hybrid DFT (HSE06) gives triclinic titanium vanadium manganese sulfide TiVMn2S8 in P-1 (remark: doubtful: it includes the strain energy of another functional's geometry) an E_mix (ref. TiMnS4 and VMnS4, both C2/m) of -3.509 meV/atom.